With rev-vdW-DF2, we obtain for AgLi4NI2 (space group Immm, orthorhombic) an electron effective mass m* of 0.26 mₑ.